Computed values

| Compound | Symmetry | Method | Result |
|---|---|---|---|
| K<sub>4</sub>Pu<sub>3</sub>ZrTe<sub>8</sub> | R-3m, rhombohedral | r2SCAN+rVV10 | minimum zirconium–tellurium bond distance d<sub>min</sub> 2.97 angstrom; minimum plutonium–tellurium bond distance d<sub>min</sub> 3.15 angstrom; minimum potassium–tellurium bond distance d<sub>min</sub> 3.45 angstrom |
| triclinic KGdMo<sub>2</sub>O<sub>8</sub> | - | r2SCAN meta-GGA | mean atoms-in-molecules (AIM) charge on K 0.89 e; mean atoms-in-molecules (AIM) charge on Gd 2.27 e; mean atoms-in-molecules (AIM) charge on Mo 2.74 e; mean atoms-in-molecules (AIM) charge on O -1.08 e |
| Ru<sub>2</sub>TiGa | P4/mmm, tetragonal | r2SCAN meta-GGA | minimum ruthenium–gallium bond distance d<sub>min</sub> 2.62 angstrom; minimum ruthenium–titanium bond distance d<sub>min</sub> 2.62 angstrom |
| Nb3PN | Cmcm | r2SCAN meta-GGA | per-atom electron population of the occupied Nb(4d) states 4.0; centroid of the occupied Nb 4d PDOS (E<sub>F</sub> = 0) -3.20 eV; per-atom electron population of the occupied P(3p) states 3.5; centroid of the occupied P 3p PDOS (E<sub>F</sub> = 0) -5.30 eV; per-atom electron population of the occupied N(2p) states 4.0; centroid of the occupied N 2p PDOS (E<sub>F</sub> = 0) -6.05 eV |
| BeB<sub>2</sub>H<sub>6</sub> | Ibam, orthorhombic | r2SCAN+rVV10 | average Bader volume per Be atom 1.7 Å³; average Bader volume per B atom 5.6 Å³; average Bader volume per H atom 10.2 Å³ |
| Na<sub>10</sub>YbSn<sub>12</sub> | I-43m, cubic | r2SCAN meta-GGA | ΔE<sub>f</sub> -0.33 eV atom⁻¹ |
| KZnCrF6 | P-31c | r2SCAN+U | in-plane (ab) hole effective mass 41 m_e |
| ZrFe4Au | F-43m | r2SCAN meta-GGA | electronic density of states at the Fermi level N(E<sub>F</sub>) 0.35 per eV per atom |
| BaMo<sub>2</sub>(PO<sub>4</sub>)<sub>3</sub> | R-3c, rhombohedral | r2SCAN+U | magnetization 0.23 T; Fermi-level spin polarization 100 % |
| Ca2Cu4ZnGa3 | P-4m2 | r2SCAN meta-GGA | C<sub>abs</sub>/V of a small sphere in water (400–700 nm) 28 μm²/μm³; C<sub>abs</sub>/V of a small sphere in water (700–1350 nm) 3.4 μm²/μm³ |
| CuUI<sub>6</sub> | C2, monoclinic | r2SCAN+U+rVV10 | per-atom electron population of the occupied Cu(3d) states 9.8; occupied Cu 3d band center relative to the valence band maximum -2.26 eV; per-atom electron population of the occupied U(6d) states 2.7; per-atom electron population of the occupied U(5f) states 2.9; occupied U 5f band center relative to the valence band maximum -0.89 eV; per-atom electron population of the occupied I(5p) states 5.1 |
| Sr2FeAsO6 | Fm-3m | r2SCAN+U | elastic constant C<sub>11</sub> 297 GPa; elastic constant C<sub>12</sub> 118 GPa; elastic constant C<sub>44</sub> 130 GPa |
| MgPt<sub>2</sub>Au | I4/mmm, tetragonal | r2SCAN meta-GGA | ΔE<sub>f</sub> -0.50 eV atom⁻¹ |
| Rb2MgPu3O12 | P-1 | r2SCAN+U | electric field gradient V<sub>zz</sub> at Rb -0.41 ×10²¹ V/m²; Rb-site field-gradient asymmetry parameter 0.72; modulus of the rubidium nuclear quadrupole coupling e²Qq/h 1.33 MHz; highest nuclear quadrupole resonance frequency of rubidium 0.722 MHz; electric field gradient V<sub>zz</sub> at Mg -0.29 ×10²¹ V/m²; Mg-site field-gradient asymmetry parameter 0.77 |
| Sr<sub>2</sub>ZnIn<sub>7</sub> | P-4m2, tetragonal | r2SCAN meta-GGA | electric field gradient V<sub>zz</sub> at Sr 1.89 ×10²¹ V/m²; Sr-site field-gradient asymmetry parameter 0.41; modulus of the strontium nuclear quadrupole coupling e²Qq/h 13.9 MHz; highest nuclear quadrupole resonance frequency of strontium 2.28 MHz; electric field gradient V<sub>zz</sub> at Zn -3.67 ×10²¹ V/m²; Zn-site field-gradient asymmetry parameter 0.00 |
| TiIrZn | P-3m1, trigonal | r2SCAN meta-GGA | ω<sub>p</sub> 2.62 eV; root-mean-square Fermi velocity 4.16 ×10⁵ m/s; product of resistivity and mean free path 32.3 ×10⁻¹⁶ Ω m²; minimum plasma energy ħω_p 2.01 eV; maximum plasma energy ħω_p 2.88 eV; resistivity scaling figure of merit ρλ for the best axis 26.9 ×10⁻¹⁶ Ω m² |
| C<sub>10</sub>H<sub>23</sub>NOZn | P-1, triclinic | r2SCAN+rVV10 | electron band mass 1.20 m_e |
| PdCu2AgAu | C2/m | r2SCAN meta-GGA | ω<sub>p</sub> 6.64 eV; root-mean-square Fermi velocity 9.30 ×10⁵ m/s; product of resistivity and mean free path 10.7 ×10⁻¹⁶ Ω m²; minimum plasma energy ħω_p 6.12 eV; maximum plasma energy ħω_p 7.06 eV; resistivity scaling figure of merit ρλ for the best axis 9.63 ×10⁻¹⁶ Ω m² |
| UTiF<sub>6</sub> | Immm, orthorhombic | r2SCAN+U | opposite-spin valence band edge below the VBM 5.80 eV; spin splitting between the conduction band edges 0.83 eV |
| Mg<sub>5</sub>PdCu<sub>4</sub> | P4/mmm, tetragonal | r2SCAN meta-GGA | Im ε<sub>inter</sub> at ħω = 3 eV 5.4; Im ε<sub>inter</sub> at ħω = 5 eV 3.2 |
| NiGeS | Pca2<sub>1</sub>, orthorhombic | r2SCAN with spin–orbit coupling | spin-splitting energy ΔE (VB) 10 meV; spin-splitting energy ΔE (CB) 14 meV |
| Na3PtSc3O8 | R-3m | HSE06 hybrid DFT | computed bandgap energy 3.81 eV |
| Fe<sub>2</sub>Se<sub>3</sub> | C2/m, monoclinic | r2SCAN meta-GGA | modulus of rigidity 27.4 GPa; elastic modulus (E) 69.5 GPa; lateral contraction ratio ν 0.27; mass per unit volume 5.87 g/cm³; bulk modulus of elasticity 50.1 GPa; elastic anisotropy index Aᵁ 0.16 |
| Fr2AmBr4 | I4/mmm | r2SCAN+rVV10 | magnitude of m<sub>s</sub>(Am) with SOC 6.39 Bohr magnetons; total spin magnetic moment with spin-orbit coupling 6.86 μB per formula unit |